| Compound | Symmetry | Case | Theory | Result |
|---|---|---|---|---|
| KNa2VO4 | P21/m | - | DFT-r2SCAN | net magnetic moment μ 0.0 μB per atom |
| KBeBO3 | C2/m | - | DFT-r2SCAN | formation energy -2.6 eV atom⁻¹ |
| potassium yttrium oxide (KYO2) | R-3m | temperature: 300 | DFT-r2SCAN | highest principal lattice thermal conductivity (LTC) at 300 K from an r2SCAN phonon BTE calculation 10.95 W/m-K; mean κ_lat at 300 K with no phonon–isotope scattering (r2SCAN phonon BTE) 8.91 W/m-K; four-phonon scattering fraction for heat-carrying modes at 300 K from the Boltzmann transport equation with r2SCAN 9 %; Λ50 at 300 K (phonon BTE, r2SCAN) 18.7 nm |
| Li2(BH4)Br | Pna21 | - | DFT-HSE06 | calculated band gap 7.3 eV |
| AgAl2PSe2 | I-4m2 | temperature: 300, doping: 19 | a constant relaxation time in r²SCAN with spin-orbit coupling | thermopower at n = 10¹⁹ cm⁻³ and T = 300 K within the constant scattering time approximation -164 uV/K; thermoelectric power from the band structure alone for 10¹⁹ holes/cm³ at 300 K 482 uV/K |
| strontium lanthanum niobium oxide (Sr2LaNbO6) | R3 | - | DFT-r2SCAN | D_calc 5.44 g/cm^3; cohesion energy 6.38 eV atom⁻¹ |
| rubidium barium mercury fluoride (Rb2BaHg2F4) | C2/m | - | DFT-HSE06 | calculated lowest direct bandgap 2.85 eV |
| cesium lutetium sulfide (CsLuS2) | R-3m | - | r²SCAN+rVV10 | net magnetic moment μ 0.0 μB per atom |